DFT results

## ordered Sn0.75Ge0.25O2 (space group #71)
DFT (PBE) results
cell length a: 6.320 Å
b: 6.713 Å
lattice parameter c: 6.731 Å
ρ: 6.474 g/cm^3
average nearest-neighbor distance ⟨dNN⟩: 1.992 Å

## CuRu (space group #166)
PET-OMAD-S (machine-learned potential) results
atomic volume: 12.6 Å3/atom

## PtReSb (space group #216), with the lattice vectors of MnPtSb
DFT (r2SCAN) results
magnetic moment: 1.28 μ_B/atom

## Sn2InAgLi4 (space group #166)
DFT (PBEsol) results
electronic DOS in a window of about ±0.2 eV centered on the Fermi energy: 0.323 states/eV per atom

## B2 AlCo (space group #221)
DFT (PBEsol) results
electronic DOS in a window of about ±0.2 eV centered on the Fermi energy: 0.411 states/eV per atom
mean Fermi velocity ⟨vF⟩: 3.245 10⁵ m/s
total energy with respect to the Cm structure: -241.4 meV atom⁻¹

## 8H-SiC
DFT (r2SCAN) results
mh* (harmonic average over directions): 0.604 m0
measured: SiC (alpha, wurtzite, P63mc): hole mass 1 m_e (300 K)

## ordered Hf0.5Ti0.5O2 (space group #119)
GW (G₀W₀@PBE) results
calculated electronic band gap: 3.95 eV
measured: Hf0.5Ti0.5O2 (orthorhombic, Pbcn): optical gap 3.42 eV (film, annealed, indirect allowed transition, XPS Hf:Ti 0.38:0.62, optical absorption)

## Ga2SeS (space group P63mc)
mBJ results
calculated smallest direct gap: 2.255 eV

## Fe2LaBSi (space group #63)
DFT (PBE) results
atomic volume: 15.0 Å3/atom

## TiGeO4 (space group #65)
DFT (PBE) results
remark: without LO-TO splitting
top zone-centre optical mode: 772 1/cm

## Co6ZrGe3Si3 (space group #187), under biaxial strain of +2% in the (0001) plane, other dimensions fixed
DFT (PBEsol) results
calculated electronic band gap: 0.00 eV

## AgSbPCl (space group #38), under 1.5 GPa pressure
PBE+D3(BJ) results
atomic volume: 20.8 Å3/atom

## ordered Hf0.5Zr0.5Ge0.5Si0.5Se4 (space group #82)
MACE-MPA-0 (machine-learned potential) results
elastic constant C44: 10.66 GPa
polycrystalline Poisson's ratio ν (Hill average): 0.380
longitudinal wave speed cL in a polycrystal: 3.701 km s⁻¹
transverse sound velocity vt of the polycrystalline aggregate: 1.627 km s⁻¹
elastic Debye temperature θD: 192.3 K

## PbAs2Se2Te2 (space group #166)
rVV10 results
ΔEf: -0.19 eV atom⁻¹

## VMnO4 (space group #65)
DFT (LDA) results
electronic DOS in a window of about ±0.2 eV centered on the Fermi energy: 0.538 states/eV per atom
spin polarization near EF: -31.96 %
largest on-site spin moment: 2.415 μ_B

## Mg4Sn2SiGeN8 (space group P1)
HSE06@PBE results
calculated electronic band gap: 3.06 eV

## PdPtSi2 (space group #26), -3% isotropic strain within the (001) plane
SevenNet-0 (machine-learned potential) results
atomic volume: 15.1 Å3/atom

## TiSc4N4P (space group #8), -4.5% isotropic strain within the (100) plane
DFT (PBEsol) results
atomic volume: 11.3 Å3/atom

## B6P5N (space group #8), +4.5% [100]/[010] shear strain
DFT (PBEsol) results
mh* (harmonic average over directions): 0.313 m0
energy relative to the unstrained structure: 12.21 meV atom⁻¹
shearing stress: 8.276 GPa

## CuTi (space group #156)
MACE-MPA-0 (machine-learned potential) results
remark: without LO-TO splitting
top zone-centre optical mode: 228 1/cm

## SnZnN2 (space group #6)
PET-OMat-S (machine-learned potential) results
atomic volume: 14.0 Å3/atom

## antiperovskite SnSc3C
DFT (PBEsol) results
atomic volume: 18.0 Å3/atom

## ordered W0.5Mo0.5Ge0.5Si1.5 (space group #8)
rSCAN results
electronic DOS in a window of about ±0.2 eV centered on the Fermi energy: 0.077 states/eV per atom

## SnNiCuAg (space group #25)
vdW-DF-C09 results
electronic DOS in a window of about ±0.2 eV centered on the Fermi energy: 0.447 states/eV per atom